{"formula": "hydroxylated (101) face of α-cristobalite SiO2 with 4.9 OH nm⁻² present as single silanols", "case": "band of the O-H stretch of weakly hydrogen-bonded OH bonded to Si (one mode per cell) at the reacting site after the step O-H* + SiMe2(NMe2)2 → O-SiMe2(NMe2)* + HNMe2, cell area 1.6 nm²", "xc": "DFT-PBEsol", "remark": "not checked against measurements; the product may have lower forms", "infrared intensity per cell for polarization perpendicular to the surface [km/mol]": 4.2}
{"formula": "aqueous cleavage of the Hf-N bond of Hf(NH2)3-NHHf(NH2)3 (a cluster model of a nitrogen-rich nitride of Hf) by HF", "case": "3 additional explicit waters, etchant concentration 1 mol/L, via initial coordination of the entering group to the metal", "xc": "ωB97M-V/C-PCM//B3LYP-D4", "remark": "this method missed its lab check; includes the metal's uptake of water; the metal may hold too few waters; forms with a further bridge, which can be much lower, were left out", "free energy of the pre-reaction complex with respect to the isolated reactants at 25 °C [kJ/mol]": -343.7, "relative Gibbs energy of TS1 (Hf-F formation, 25 °C, separated reactants taken as zero) [kJ/mol]": -331.6, "Gibbs energy with respect to the infinitely separated reactants of the intermediate with the bond intact and a new group other than water coordinated to the metal at 25 °C [kJ/mol]": -423.4, "free energy of the second transition state (Hf–N bond breaking) relative to the isolated reactants at 25 °C [kJ/mol]": -370.6, "G_rel of the product complex (25 °C, reference: infinitely separated reactants) [kJ/mol]": -386.9}
{"formula": "outward migration of oxygen at the Al/Sc-terminated (111) surface of Al3Sc", "case": "initial state: most stable subsurface site down to 2.15 Å, final state: most stable surface site, 1.1 O atoms nm⁻²", "xc": "BEEF-vdW on rescaled rev-vdW-DF2 geometries", "remark": "not checked against measurements", "Ea (overall, without ZPE) [eV]": 0.34}
{"formula": "tetragonal PbTiO3(001) thin film (space group P4mm) with platinum (001) top and bottom electrodes shorted together", "case": "17 cation planes thick, ending in TiO2, fcc Pt strained to fit the film, abrupt single-domain model, with Zr in place of all the outermost cations at its top interface", "xc": "PBEsol on r2SCAN+rVV10 geometries", "remark": "not checked against measurements", "energy asymmetry between the polar states, E(Pup) − E(P_down) [J/m²]": -1.01}
{"formula": "bare W(110) surface", "case": "N atom (bonded to 3 Si, and to W of the surface) of intact adsorbed trisilylamine, surface concentration Γ = 0.88 nm⁻²", "xc": "RPBE ΔSCF on r2SCAN+rVV10 geometries", "remark": "its lab check passed, but had no case like this; partly dissociated, with a bond stretched by over 18%; at best metastable, as a reacted form is lower", "binding energy of the N 1s photoemission line (zero at the Fermi level, calibrated using one measured line) [eV]": 397.43}
{"formula": "SiC on Ru(0001)", "xc": "RPBE//rev-vdW-DF2", "remark": "the same calculation in rev-vdW-DF2 missed its lab check", "formation energy referenced to gas-phase CH4, SiH4 and H2 [eV]": 0.84}
{"formula": "tetragonal P42/nmc ZrO2 co-doped with Sc on 3.12% of cation sites and F on 1.56% of anion sites", "case": "fully relaxed Zr31ScO63F supercell, one special quasi-random structure", "xc": "DFT-PBEsol", "remark": "not checked against measurements", "mean electronic dielectric constant": 5.53}
{"formula": "bare Mo(110) surface", "case": "surface Mo atom (bonded to 10 Mo, and to N of the adsorbate; 0.2 Å above the adsorbate-free surface's top heavy atom; one of 2 alike) beside intact adsorbed Hf(NMe2)4, surface concentration Γ = 0.89 nm⁻²", "xc": "r2SCAN+rVV10", "shortest Mo–Mo bond [angstrom]": 2.72, "Mo-Mo bond length (max) [angstrom]": 3.22, "surface–adsorbate Mo–N bond length [angstrom]": 2.32}
{"formula": "orthorhombic RhSi", "sg": "Pnma, no. 62", "case": "B_Si", "xc": "RPBE + defect scattering theory", "remark": "not checked against measurements; only the initial slope, as a whole at.% may add far less", "average residual resistivity per at.% over crystal directions, dilute limit [μΩ cm per at.%]": 39.2}
{"formula": "zinc-blende GaP", "sg": "F-43m", "case": "C on Ga's site, charge -1, C relaxed off the site, no free-carrier scattering, 1e20 defects/cm³", "xc": "PBEsol (partly with r2SCAN force constants) + T-matrix and Boltzmann transport", "remark": "the same calculation in r2SCAN missed its lab check on dopants that give free carriers; the defect's scattering is probably a little low; from a small supercell, whose images affect the defect strongly", "average phonon-defect scattering rate at 0.5 THz due to force-constant changes only [ns⁻¹]": 0.024, "average phonon-defect scattering rate at 1 THz due to force-constant changes only [ns⁻¹]": 0.51, "average phonon-defect scattering rate at 1.5 THz due to force-constant changes only [ns⁻¹]": 4.7, "average phonon-defect scattering rate at 2 THz due to force-constant changes only [ns⁻¹]": 41, "average phonon-defect scattering rate at 3 THz due to force-constant changes only [ns⁻¹]": 69}
{"formula": "wurtzite GaN with Li on 4.17% of the cation sites and Hf on 8.33% of the cation sites", "case": "stress-free, one quasi-random Ga42Hf4Li2N48 cell, single domain", "xc": "r2SCAN+rVV10", "clamped-ion piezoelectric coefficient e33 [C/m2]": -0.89, "ionic contribution to the piezoelectric coefficient e33 [C/m2]": 1.90, "C33 at fixed internal atomic coordinates [GPa]": 430}
{"formula": "gaseous Zn(SiMe3)2⁻", "case": "doublet, anion of: bis(trimethylsilyl)zinc", "xc": "ωB97X-D3(BJ)", "energy of zero-point vibrations [eV]": 6.032}
{"formula": "Se replacing one Sn atom in isolated 1L puckered SnSe", "xc": "DFT-HSE06", "remark": "the same atoms are lower as another defect; such values missed their lab check", "(+2/0) thermodynamic transition level above the valence band edge [eV]": -0.01, "(+2/0) thermodynamic transition level below the conduction band edge [eV]": 1.61, "vacuum-referenced (+2/0) charge transition level [eV]": -4.79}
{"formula": "Si(100)-(2×1), with one H on each dimer atom", "case": "reaction Si-H* + Si2Cl6 → Si-Cl* + SiH(SiCl3)Cl2, 1.18 nm² cell", "xc": "ωB97M-V//r2SCAN+rVV10", "remark": "not checked against measurements", "adsorbed-product state energy with respect to the isolated reactants [eV]": -0.49, "net reaction energy with reactants and products at infinite separation [eV]": 0.01, "by-product desorption energy [eV]": 0.50}
{"formula": "Pca2_1 ZrO2 (111) slab in vacuum (5 cation layers)", "case": "polar axis along c, under -1.5% biaxial strain, clean surfaces", "xc": "r2SCAN+rVV10", "remark": "not checked against measurements", "relative polar displacement (film center/bulk, along P_bulk) [%]": 69, "modulus of the in-plane polar displacement uIP (cations relative to anions, slab centre) [angstrom]": 0.209, "polar displacement of cations relative to anions at the film center, toward the positive surface [angstrom]": 0.069}
{"formula": "gaseous MoHCp(CO)2", "xc": "PBE0-D3(BJ)//ωB97X-D3(BJ)", "singlet–triplet gap (ET − ES) [kJ/mol]": 18.6}
{"formula": "the gas-phase reaction P(NHtBu)3 → P(NHtBu)2 + NHtBu", "xc": "PBE0-D3(BJ)", "remark": "not checked against measurements", "bond dissociation energy at 298 K (as an enthalpy) [kJ/mol]": 299.9, "entropy of reaction, ΔS_rxn (T = 298 K, P = 1 bar) [J/(mol K)]": 226}
{"formula": "gaseous TaCl5(C2H4)", "case": "name: pentachloro(ethylene)tantalum", "xc": "ωB97M-V without VV10//ωB97X-D3(BJ)", "net dipole moment [D]": 2.18}
{"formula": "D011 NiAl3", "xc": "RPBE", "remark": "not checked against measurements", "G/A (ballistic) across (111) [×10¹⁵ S/m²]": 0.492, "average Sharvin conductance per unit area over all plane orientations [×10¹⁵ S/m²]": 0.496}
{"formula": "amorphous In-Ga oxide (In:Ga = 2:1)", "case": "O atom (bonded to 2 In and 1 Ga; 2.62 Å from the defect) at an O vacancy (charge +2; the missing O was bonded to 2 In and 2 Ga; nearest metals Ga at 2.2 Å, In at 2.6 Å, In at 2.7 Å, Ga at 2.7 Å and Ga at 3.4 Å)", "xc": "DFT-r2SCAN", "remark": "not checked against measurements; a learned potential made the glass; without the cell's charged background, about 0.2 eV higher per unit of positive charge; with the core hole its sign may differ", "O 1s binding energy shift in the initial-state approximation, relative to the O mean in the pristine film [eV]": 0.18, "initial-state O 1s core-level binding energy shift relative to the same atom in the defect-free structure [eV]": 0.32}
{"formula": "monoclinic (P21/c) ZrO2 with Sc on 6.25% of the cation sites and compensating vacancies on 1.56% of the O sites", "case": "clamped to the polar phase's (001) plane at 0% biaxial strain, in its own lowest orientation, one quasi-random Zr30Sc2O63 cell", "xc": "DFT-r2SCAN", "remark": "not checked against measurements", "one third of the trace of the static dielectric tensor at fixed strain": 19.8, "static ε^S33 in the film frame, long axis along the normal and twofold axis in the plane": 16.8, "mean electronic dielectric constant": 4.82, "smallest principal value of εr^S (static)": 16.6, "middle principal static relative permittivity at fixed strain": 21.4, "largest eigenvalue of the static dielectric tensor at fixed strain": 21.5}
{"formula": "hexagonal SiC", "sg": "P63mc, no. 186", "case": "(6,2) 2SSF on (0001), 4H polytype, Zhdanov stacking sequence running towards the silicon face, with the in-plane lattice under 2% biaxial expansion", "xc": "PBEsol on r2SCAN geometries", "remark": "not checked against measurements", "planar fault energy [mJ/m²]": -1.4}
{"formula": "hexagonal MoP", "sg": "P-6m2, no. 187", "case": "structure type WC, tensile axis ∥ [10-10], other σij = 0", "xc": "DFT-r2SCAN", "true axial stress σt under 15% tensile strain [GPa]": 30.9, "true axial stress σt under 17.5% tensile strain [GPa]": 32.6, "true axial stress σt under 18.4% tensile strain [GPa]": 32.8, "true axial stress σt under 20% tensile strain [GPa]": 32.5, "true axial stress σt under 22.5% tensile strain [GPa]": 30.1}
{"formula": "zinc-blende GeSi", "case": "vanadium substituting for Si, ordered approximant, q = -1 defect with 2 unpaired e⁻, free-carrier scattering not included", "xc": "PBEsol (partly with r2SCAN force constants) + T-matrix and Boltzmann transport", "remark": "the same calculation in r2SCAN missed its lab check on dopants that give free carriers; leaves out scattering by the defect's spin or reorientation; from a small supercell, whose images affect the defect strongly; the real, disordered material conducts heat much less well", "critical defect density nc for a 10% loss of lattice thermal conductivity (LTC) at room temperature [per cm³]": 2.6e+18, "critical defect density nc for a 50% loss of lattice thermal conductivity (LTC) at room temperature [per cm³]": 5.2e+19}
{"formula": "wurtzite ZnO", "sg": "P63mc", "case": "Ru on Zn's site, in its lowest form at each charge", "xc": "HSEsol", "remark": "not checked against measurements", "algebraically smallest eigenvalue of Pij, the elastic dipole tensor, in the 0 charge state (positive if the crystal expands) [eV]": 5.0, "intermediate principal elastic dipole component, charge 0 (sign convention: positive = expansive) [eV]": 5.4, "highest principal component of the elastic dipole tensor, P_max (charge state 0, positive for expansion of the host) [eV]": 7.5}
{"formula": "cubic GaAs", "sg": "F-43m, no. 216", "case": "uniaxial tension along [100] superimposed on a constant hydrostatic pressure of 8 GPa, other stress components relaxed, stress and strain relative to the hydrostatic state", "xc": "DFT-r2SCAN", "true axial stress σt under 1% tensile strain [GPa]": 0.94, "true axial stress σt under 2.5% tensile strain [GPa]": 2.43, "true axial stress σt under 5% tensile strain [GPa]": 5.04, "true axial stress σt under 7.5% tensile strain [GPa]": 7.84, "true axial stress σt under 10% tensile strain [GPa]": 10.7, "true axial stress σt under 12.5% tensile strain [GPa]": 13.7}
{"formula": "self-trapped holes (a peroxide at charge +2) in amorphous In-Ga-Zn oxide (In:Ga:Zn = 2:1:2)", "case": "on atoms within a few Å of an O site at the top of the valence band, originally bonded to In at 2.06 Å, In at 2.08 Å, Zn at 2.09 Å, Zn at 2.20 Å", "xc": "DFT-HSE06", "remark": "a learned potential made the glass; not checked against measurements, and a related check on crystals missed; one site in one model", "(+2/0) thermodynamic transition level below the conduction band edge [eV]": 1.63, "(+2/0) thermodynamic transition level above the valence band edge [eV]": 0.63}
{"formula": "alpha-GaN", "case": "Zn_Ga, 1E20 defects/cc, defect charge -1, free-carrier scattering off", "xc": "r2SCAN + T-matrix and Boltzmann transport", "remark": "this method missed its lab check on dopants that give free carriers", "average mass-only phonon-defect scattering rate at 1 THz [ns⁻¹]": 0.00018, "average mass-only phonon-defect scattering rate at 1.5 THz [ns⁻¹]": 0.00092, "average mass-only phonon-defect scattering rate at 2 THz [ns⁻¹]": 0.0031, "average mass-only phonon-defect scattering rate at 3 THz [ns⁻¹]": 0.019, "average mass-only phonon-defect scattering rate at 4 THz [ns⁻¹]": 0.11, "average mass-only phonon-defect scattering rate at 6 THz [ns⁻¹]": 0.59}
{"formula": "reaction YOCl(g) → YCl(g) + O(g)", "xc": "ωB97M-V//ωB97X-D3(BJ)", "remark": "not checked against measurements", "bond cleavage energy at 0 K [eV]": 6.49}
{"formula": "3-layer InSe with AbbA BccB CaaC stacking", "case": "stacking read from the bottom up, capitals denote anions, electrostatically doped in a symmetric double-gate geometry, carrier temperature 300 K, ions clamped", "xc": "DFT (LDA)", "remark": "not checked against measurements", "fraction of free carriers localised on layer 1 from the bottom at a hole concentration of 3×10¹³ cm⁻²": 0.28, "fraction of free carriers localised on layer 2 from the bottom at a hole concentration of 3×10¹³ cm⁻²": 0.44, "fraction of free carriers localised on layer 3 from the bottom at a hole concentration of 3×10¹³ cm⁻²": 0.28, "fraction of free carriers localised on layer 1 from the bottom at a hole concentration of 1×10¹³ cm⁻²": 0.26, "fraction of free carriers localised on layer 2 from the bottom at a hole concentration of 1×10¹³ cm⁻²": 0.47, "fraction of free carriers localised on layer 3 from the bottom at a hole concentration of 1×10¹³ cm⁻²": 0.27}
{"formula": "HfO2, tetragonal, S.G. P42/nmc, cation sites 12.5% Y and 12.5% Ta", "case": "fully relaxed Hf24Y4Ta4O64 supercell, one special quasi-random structure", "xc": "HSE06 on r2SCAN+rVV10 geometries", "remark": "the same calculation in r2SCAN+rVV10 missed its lab check", "relative energy (polar Pca2_1 phase = 0) [meV per formula unit]": 17.5}
{"formula": "S substituting for Co at the coincidence interface of Si-terminated CoSi2(111) with Ti(0001)", "case": "interfacial solute density of one atom per 0.86 nm², 7:12 surface cells in coincidence at 10.9°, titanium layer strained by -2.2% and -2.2%", "xc": "DFT-r2SCAN", "remark": "this method missed its lab check; an idealized interface, with no sites tried inside the Ti; the partner has distorted; the fracture surfaces are metastable; a lower, rearranged form isn't counted; the host has moments that may be an artifact; the interface was relaxed in a higher electronic state; the conductor would break within itself first", "solute-induced change in the work of separation per solute atom in the Rice-Wang model, solute on the Ti side after fracture (negative = embrittling) [eV]": -4.04, "ΔW_sep (solute on the Ti fracture surface) [J/m²]": -0.76}